Computed values

- Ta2Sn2Se7Te (Pm, monoclinic): r2SCAN+D3(BJ) density 7.085 g/cm³, mean distance to the nearest neighbour 2.666 Å, lattice constant a 6.411 Å, lattice constant b 3.695 Å, lattice constant c 12.66 Å, β of the conventional cell 90.11 °
- SrKAs (P4/nmm, tetragonal): HSE06 hybrid DFT density 2.911 g/cm³, mean distance to the nearest neighbour 3.156 Å, lattice constant a 5.441 Å, lattice constant c 7.771 Å, mean distance from the As site to its 5 nearest neighbours 3.138 Å
- Cs2NaCoC6N6 (Fm-3m): HSE06 hybrid DFT density 2.543 g/cm³, mean distance to the nearest neighbour 1.627 Å, lattice constant a 10.96 Å, mean distance from the Na site to its 6 nearest neighbours 2.445 Å
- GaCo2Hf (P4_2/mmc, tetragonal): DFT (PBEsol) density 11.46 g/cm³, mean distance to the nearest neighbour 2.558 Å, lattice constant a 5.954 Å, lattice constant c 5.984 Å
- SiGe8C (R3m): r2SCAN meta-GGA density 5.052 g/cm³, mean distance to the nearest neighbour 2.304 Å, lattice constant a 3.865 Å, lattice constant c 47.35 Å, mean distance from the Si site to its 4 nearest neighbours 2.381 Å
- ScZrP2 (Fd-3m): r2SCAN meta-GGA density 4.419 g/cm³, mean distance to the nearest neighbour 2.649 Å, lattice constant a 10.60 Å
- ZnNiMn2C (P4/mmm, tetragonal): DFT (PBEsol) density 7.594 g/cm³, mean distance to the nearest neighbour 2.042 Å, lattice constant a 3.782 Å, lattice constant c 3.761 Å, mean distance from the Ni site to its 2 nearest neighbours 1.880 Å
- Cd5MnZrHf5 (Imm2, orthorhombic): r2SCAN meta-GGA density 10.99 g/cm³, mean distance to the nearest neighbour 2.834 Å, lattice constant a 4.823 Å, lattice constant b 14.36 Å, lattice constant c 6.982 Å, mean distance from the Cd site to its 14 nearest neighbours 3.189 Å
- Fe2TeS6 (P42/mnm): r2SCAN meta-GGA density 4.063 g/cm³, mean distance to the nearest neighbour 2.278 Å, lattice constant a 5.698 Å, lattice constant c 10.87 Å, mean distance from the S site to its 3 nearest neighbours 2.414 Å
- PtAl3 (P63/mmc): r2SCAN meta-GGA density 7.284 g/cm³, mean distance to the nearest neighbour 2.509 Å, lattice constant a 4.367 Å, lattice constant c 7.619 Å, mean distance from the Pt site to its 11 nearest neighbours 2.692 Å
- ZnAg2Br4 (Aem2, orthorhombic): DFT (PBEsol) density 5.058 g/cm³, mean distance to the nearest neighbour 2.485 Å, lattice constant a 8.209 Å, lattice constant b 8.012 Å, lattice constant c 11.99 Å, mean distance from the Br site to its first shell of neighbours 2.507 Å
- Al6Rh2PtCo2Ru (Pmm2, orthorhombic): r2SCAN meta-GGA density 8.484 g/cm³, mean distance to the nearest neighbour 2.508 Å, lattice constant a 2.984 Å, lattice constant b 5.841 Å, lattice constant c 8.778 Å, mean distance from the Pt site to its 14 nearest neighbours 2.772 Å
- FeCuCaGe2 (I-4m2, tetragonal): DFT (PBEsol) (remark: not the ground state) density 6.057 g/cm³, mean distance to the nearest neighbour 2.536 Å, lattice constant a 4.047 Å, lattice constant c 10.20 Å, mean distance from the Cu site to its 4 nearest neighbours 2.386 Å
- CaZrN2 (R-3m): r2SCAN meta-GGA density 4.961 g/cm³, mean distance to the nearest neighbour 2.318 Å, lattice constant a 3.314 Å, lattice constant c 16.82 Å, mean distance from the Ca site to its 6 nearest neighbours 2.495 Å
- Au6Co (R-3m, rhombohedral): DFT (PBEsol) density 18.17 g/cm³, mean distance to the nearest neighbour 2.756 Å, lattice constant a 2.848 Å, lattice constant c 48.42 Å, mean distance from the Au site to its 12 nearest neighbours 2.857 Å
- PtMnSi2 (P2_1, monoclinic): DFT (PBEsol) density 9.882 g/cm³, mean distance to the nearest neighbour 2.331 Å, lattice constant a 4.559 Å, lattice constant b 4.574 Å, lattice constant c 4.935 Å, β of the conventional cell 90.37 °
- Pt2Ge (P6_3/mmc, hexagonal): r2SCAN meta-GGA density 16.34 g/cm³, mean distance to the nearest neighbour 2.566 Å, lattice constant a 4.180 Å, lattice constant c 6.217 Å, mean distance from the Pt site to its first shell of neighbours 2.854 Å
- HgCd2MgTe4 (P3m1, trigonal): HSE06 hybrid DFT density 5.701 g/cm³, mean distance to the nearest neighbour 2.826 Å, lattice constant a 4.624 Å, lattice constant c 15.10 Å, mean distance from the Te site to its 4 nearest neighbours 2.832 Å
- TiZrNiSi3 (Amm2): r2SCAN meta-GGA density 5.151 g/cm³, mean distance to the nearest neighbour 2.567 Å, lattice constant a 3.613 Å, lattice constant b 3.621 Å, lattice constant c 13.90 Å, mean distance from the Zr site to its 12 nearest neighbours 2.975 Å
- Pd2Ge (P6_3/mmc, hexagonal): r2SCAN meta-GGA density 10.56 g/cm³, mean distance to the nearest neighbour 2.591 Å, lattice constant a 4.277 Å, lattice constant c 5.670 Å, mean distance from the Pd site to its first shell of neighbours 2.800 Å; vs experiment: Pd2Ge (Fe2P type, P-62m): density = 10.69 g/cm³ (X-ray density)
- argyrodite Li6PO5Br, +0.5% biaxial strain parallel to (001): HSE06 hybrid DFT density 2.709 g/cm³, mean distance to the nearest neighbour 1.856 Å, shortest distance from Li to its first shell of neighbours 1.926 Å, longest distance from Li to its first shell of neighbours 1.968 Å, strain normal to the (001) plane -0.368 %
- Sr2Pd3ZnGa4 (P-4m2): DFT (PBEsol) density 7.115 g/cm³, mean distance to the nearest neighbour 2.693 Å, lattice constant a 4.366 Å, mean distance from the Pd site to its first shell of neighbours 2.541 Å
- Cu5Ir (R32, rhombohedral): r2SCAN meta-GGA density 11.69 g/cm³, mean distance to the nearest neighbour 2.569 Å, lattice constant a 4.451 Å, lattice constant c 12.67 Å, mean distance from the Ir site to its 12 nearest neighbours 2.575 Å
- V3MgN (Pm-3m, cubic): r2SCAN meta-GGA density 4.955 g/cm³, mean distance to the nearest neighbour 2.166 Å, lattice constant a 4.001 Å, mean distance from the V site to its 2 nearest neighbours 2.001 Å